HSE06 hybrid DFT predicts that a substitutional Co impurity at the Ni site (Co_Ni) in tetragonal Ni2PdSc3 (#123) (1/8 substitution) has a substitution energy E_sub of 0.78 eV.
r2SCAN+SOC gives trigonal SnPd6La2 (#164) a calculated bandgap of 0.00 eV.
DFT (PBEsol) gives a tetragonal Zn3TiSc2(110) slab (#123) (9.1 Å thin film) a γ_surf of 1.61 J m-2.
HSE06 hybrid DFT predicts that a MoCuO4-III(001) slab (17.4 Å thin film) (remark: not the ground state) has an ionisation energy of 8.01 eV.
HSE12 gives the (100) surface of Na3GaI4 (I4/mmm) (12.8 Å film) (remark: doubtful: it includes the strain energy of another functional's geometry) a γ_surf of 0.09 J m-2.
optB88-vdW gives tetragonal PdBaGe3 (#107) a N(E) within ~0.2 eV of E_F of 0.380 states/eV per atom.
r2SCAN meta-GGA gives a monoclinic Ba3NF3(010) slab (#11) (4.0 Å thin film) an E_vac − E_CBM of 0.91 eV.
HSE06 hybrid DFT predicts that a substitutional Pb impurity at the Bi site (Pb_Bi) in trigonal Bi2RuSc3Y3 (#157) (1/6 substitution) (remark: doubtful: the average over energy may be far from the value at the Fermi level itself, and can even change the other way) has a N(E) within ~0.4 eV of E_F of 0.631 states/eV per atom.
DFT (PBEsol) predicts that a substitutional Pb impurity at the Ga site (Pb_Ga) in orthorhombic GaRu2La5 (#69) (1/4 substitution) has a lattice parameter a of 11.05 Å, a b of 11.05 Å, a c-axis lattice parameter of 13.95 Å, a mean distance between the dopant and its 10 nearest neighbours of 3.419 Å and a ΔV_atom/V_atom of 1.734 %.
HISS gives a neutral Mn vacancy (V_Mn) in brownmillerite-type GaMnSr2O5 (simulation box of 36 atoms) a total magnetic moment per cell of 9 μB and a largest single-site spin moment (m_max) of 2.775 μB.
r2SCAN+rVV10 predicts that the (11-20) surface of ZnMoF6 (R-3) (13.0 Å film) has a γ_surf of 0.75 J m-2.
HSE06 hybrid DFT predicts that a substitutional Sn impurity at the Al site (Sn_Al) (site 2 of 3) in orthorhombic Al3Cu3Ti2 (#47) (1/12 substitution) (remark: doubtful: it includes the strain energy of another functional's geometry) has a substitution energy E_sub of -0.14 eV.
DFT-LDA gives a monoclinic Sn2Mg(110) slab (#12) (12.3 Å thin film) a N(E) within ~0.2 eV of E_F of 0.436 states/eV per atom.
HSE06+D3(BJ) predicts that the neutral Se self-interstitial (Se_i) in 2H-VSe2 (simulation box of 24 atoms) (remark: doubtful: the moment doesn't fit the electron count, so bands are partly filled on this k-mesh) has a calculated gap between the highest occupied and lowest unoccupied levels of 0.000 eV, a total magnetic moment per cell of 5.501 μB and a largest single-site spin moment (m_max) of 1.209 μB.
DFT (PBEsol) predicts that a substitutional Sn impurity at the In site (Sn_In) (12-fold site) in monoclinic In2PdSc (#12) (1/16 substitution) has a N(E) within ~0.4 eV of E_F of 0.564 states/eV per atom.
r2SCAN meta-GGA gives tetragonal Al2Ni3PdHf2 (#115) a lattice parameter a of 4.325 Å and a c-axis lattice parameter of 6.182 Å.
HSE06 hybrid DFT gives a neutral Na vacancy (V_Na) (site 3 of 3) in orthorhombic PuNa3O4 (#69) (simulation box of 32 atoms) a calculated maximum bandgap in the neighbourhood of the Fermi energy of 1.563 eV, a calculated gap between the highest occupied and lowest unoccupied levels of 0.040 eV, a total magnetic moment per cell of 11 μB and a largest single-site spin moment (m_max) of 3.176 μB.
HSE06 hybrid DFT gives the (11-20) surface of Li2BaSrBi2 (P-3m1) (4.9 Å film) an E_vac − E_CBM of 2.39 eV.
r2SCAN meta-GGA gives an orthorhombic Al2GaAs3(100) slab (#36) (12.0 Å thin film) a calculated direct band gap of 2.083 eV.
PET-OMat-S (machine-learned potential) gives triclinic SnTi2S2SeTe3 (#1) (remark: doubtful: it includes the strain energy of another functional's geometry) an alloy formation enthalpy from the R3 parent compounds Ti3S2SeTe3 and Sn3S2SeTe3 of 20.00 meV atom⁻¹.
HISS+SOC predicts that a freestanding sheet of monoclinic Ge3S2I2 (#12) (number of layers: 2) (remark: doubtful) has a hole effective mass (harmonic mean over directions) of 0.164 m_e.
HSE06+D3 gives trigonal W2HfO8 (#164) a calculated direct band gap of 5.322 eV.
DFT (PBEsol) predicts that PtPdNi6 (Pmm2) has a cell volume per atom of 11.6 Å³ per atom.
r2SCAN meta-GGA predicts that a rhombohedral BiMg5(10-10) slab (#155) (4.8 Å thin film) has an electron work function of 3.58 eV.